First-principles data

BiAlO4(100) (space group Cmmm, No. 65), 9.7 Å thin film; HSE06 (remark: doubtful); WF: 7.6 eV
Al3Cu7(100) (space group C2/m, No. 12), 6.4 Å thin film; r²SCAN; WF: 4.5 eV
Ta2Nb5, (0001) film, about 13 Å thick ({111} on the underlying cubic axes), with Mo for the outermost Ta; MS-B86bl; WF: 4.0 eV
W4Ti3, thin film exposing the (0001) face, around 13 Å thick, {111} surface in the parent cubic setting; r²SCAN; WF: 4.5 eV
Ga5CuTi4(110) (space group P4/m, No. 83), 17.5 Å thin film; HSE06; WF: 3.5 eV
Y2GeAs, (010) film, about 11 Å thick (on the ordered crystal's own axes); optB86b-vdW; WF: 4.1 eV
AlZrSc(100) (space group I4mm, No. 107), 11.0 Å thin film; r2SCAN+SOC; WF: 3.5 eV
MoW2(001) (space group Cmcm, No. 63), 6.7 Å thin film; PBEsol; WF: 4.9 eV
GaPd2Y, thin film exposing the (100) face, roughly 7 Å in thickness, outermost Ga sites occupied by Si; HISS; WF: 4.2 eV
Sn4CdTe5(100) (space group I4/m, No. 87), 4.9 Å thin film; PBEsol; WF: 4.2 eV
PtCo2Si2, thin film exposing the (100) face, slab thickness of about 13 Å, indexed in the ordered cell, Co atoms nearest the surface replaced with Ni; HISS; WF: 5.3 eV
Sc2PBi(11-20) (space group R-3m, No. 166), 9.5 Å thin film; BEEF-vdW; WF: 4.4 eV